First-principles data

Formula	Space group	observed	Method	Remark	Formation energy from the elements [eV atom⁻¹]
Ta3NbNi4	I4mm	-	DFT (PBEsol)	-	-0.23
Hf2N2Se	P63/mmc	-	MS-PBEl	doubtful: it includes the strain energy of another functional's geometry	-1.63
AgNCO	#11	formation enthalpy = -21.1 kcal/mol (cyanate, 298 K)	SevenNet-l3i5+D3(BJ) (machine-learned potential)	-	-0.26
Li2MgSiSe2S2	#5	-	optB88-vdW	-	-1.25